Simulation summary

When an O atom (bonded to 2 In and 1 Ga; 3.98 Å from the defect) at interstitial H (charge +1; as a hydroxyl; nearest metals Ga at 2.4 Å, Ga at 2.6 Å, In at 2.7 Å, In at 2.8 Å and In at 2.8 Å) in amorphous-phase InGaZnO4 is calculated with DFT-r2SCAN (remark: not checked against measurements; a learned potential made the glass; without the cell's charged background, about 0.2 eV higher per unit of positive charge; with the core hole its sign may differ), the initial-state O 1s binding-energy shift (relative to its element's mean in the defect-free film) is -0.41 eV and the initial-state O 1s binding-energy shift (relative to the same atom without the defect) is 0.08 eV.
When a C atom (in a molecule with no bond to the surface; bonded to 2 C and F; one of 2 alike) of intact adsorbed hexafluorobutadiene on amorphous SiO2 with a surface OH density of 4.1 nm⁻² (coverage = 0.69/nm2) is calculated with HSE06 ΔSCF on r2SCAN+rVV10 geometries (remark: not checked against measurements; one small patch, and a learned potential made the glass; the surface is metastable, as it has a lower form), the core-level C 1s binding-energy shift (relative to C bonded to 2 C and F in gaseous C4F6) is -0.77 eV.